DFT results

We ran r²SCAN+rVV10 on KGdTe4 (space group P4/nbm) and found that its hole effective mass m_h* in the (001) plane is 0.31 m_0 and its c-axis hole effective mass is 20 m_0.
We ran HSE on PtC4N2H16Cl6 (space group Immm, orthorhombic) and found that its calculated smallest valence-to-conduction band separation at the same k-point is 3.58 eV, its calculated band gap in the presence of spin-orbit coupling is 3.46 eV and its calculated smallest direct gap including spin–orbit coupling (SOC) is 3.47 eV.
We ran r²SCAN on Y3Ga2Al7 (space group Cmmm, orthorhombic) and found that its 4d-projected electron count per Y site in the occupied bands is 2.3, its occupied Y 4d band center relative to the Fermi level is -2.15 eV, its 4s-projected electron count per Ga site in the occupied bands is 1.0, its occupied Ga 4s band center relative to the Fermi level is -7.56 eV, its 4p-projected electron count per Ga site in the occupied bands is 2.4 and its occupied Ga 4p band center relative to the Fermi level is -3.71 eV.
We ran r²SCAN on PdCu3Au (space group C2/c, monoclinic) and found that its bulk modulus K is 166 GPa.
We ran r²SCAN on Pd4Cu2Au3 (space group C2/m, monoclinic) and found that its ρλ figure of merit along the worst transport axis is 14.2 ×10⁻¹⁶ Ω m².
We ran r²SCAN on La5Pd6 (space group Cmmm, orthorhombic) and found that its heat of formation is -0.84 eV/atom.
When Nb12Ga3Si (space group Pmmm, orthorhombic) is calculated with r²SCAN, the Bader volume averaged over Nb sites is 16.8 Å^3, the Bader volume averaged over Ga sites is 17.6 Å^3 and the Bader volume averaged over Si sites is 18.5 Å^3.
We ran r²SCAN on Mg7(HAsO4)4(AsO4)2 (space group P-1, triclinic) and found that its C45 is -2.8 GPa, its C46 is -3.3 GPa and its C56 is -0.8 GPa.
When MgCo5Al4 (space group P4/mmm, tetragonal) is calculated with r²SCAN, the Co–Al nearest-neighbor distance is 2.41 Å and the Mg–Co nearest-neighbor distance is 2.59 Å.
We ran r²SCAN on Au2Zn5 (space group C2/c, monoclinic) and found that its DOS at E_F with SOC is 0.29 per eV per atom.
We ran r²SCAN+rVV10 on In2SnS (space group I-42d, tetragonal) and found that its In–S nearest-neighbor distance is 2.65 Å and its In–Sn nearest-neighbor distance is 2.77 Å.
When Li3Pb2Cl7 (space group Cmc2_1, orthorhombic) is calculated with r²SCAN+rVV10, the 6s-projected electron count per Pb site in the occupied bands is 2.0, the lead 6s band centre (filled states only, valence band top at zero) is -5.82 eV, the 6p-projected electron count per Pb site in the occupied bands is 1.3, the 3p-projected electron count per Cl site in the occupied bands is 5.6 and the chlorine 3p band centre (filled states only, valence band top at zero) is -1.83 eV.